{"compound": "INPa", "space_group": "No. 166", "method": "r²SCAN+rVV10", "electron effective mass mn* (density of states) [m₀]": 9.9, "conduction band effective density of states Nc at room temperature [cm^-3]": 7.8e+20, "CB1–CB2 separation within the CBM spin channel [eV]": 0.08, "mh [m₀]": 10, "m*_DOS,h [m₀]": 20, "Nv at room temperature [cm^-3]": 2.2e+21}
{"compound": "As2FeNiZr4", "space_group": "No. 6", "method": "r2SCAN meta-GGA", "electronic density of states at the Fermi level N(EF) [per eV per atom]": 0.56}
{"compound": "Rb2LiRhBr6", "space_group": "P-3m1", "method": "HSE06 hybrid DFT", "calculated band gap [eV]": 2.83}
{"compound": "Hf3N8NbSc4", "space_group": "No. 166", "method": "r2SCAN meta-GGA", "shear modulus G [GPa]": 184, "Young's modulus E [GPa]": 442, "Poisson ratio": 0.20, "volumetric mass density [g/cm3]": 8.43, "bulk modulus under hydrostatic loading [GPa]": 249, "universal anisotropy factor AU": 0.04}
{"compound": "Ba4CuIr2Zn", "space_group": "No. 187", "method": "r²SCAN+rVV10", "interband imaginary permittivity ε″ at 3 eV": 7.6, "interband imaginary permittivity ε″ at 5 eV": 2.6}
{"compound": "Tl3La2YSe6", "space_group": "C2/m", "method": "r²SCAN+rVV10", "4d-projected electron count per Y site in the occupied bands": 1.7, "4p-projected electron count per Se site in the occupied bands": 4.6, "normalized first moment of the occupied Se 4p projected density of states about the VBM [eV]": -2.28}
{"compound": "CuC5O2N2H3Br", "space_group": "No. 26", "method": "r²SCAN+rVV10", "unscreened free-carrier plasma energy ħω_p [eV]": 1.45, "minimum principal-axis bare plasma energy ħω_p,min [eV]": 0.03, "lowest bulk plasmon energy [eV]": 1.01, "above-plasmon transparency window width [eV]": 1.95, "solar absorptivity of the opaque material [%]": 85, "fraction of daylight transmitted by a 10-nm-thick film [%]": 88}
{"compound": "CoGeO6Te", "space_group": "No. 163", "method": "r²SCAN+U", "bulk/shear modulus ratio": 2.07, "vl [km s⁻¹]": 6.46, "sound velocity vT (shear mode) [km s⁻¹]": 3.50, "mean acoustic wave velocity [km s⁻¹]": 3.91, "Debye temperature [K]": 526, "minimum lattice thermal conductivity [W m⁻¹ K⁻¹]": 1.5}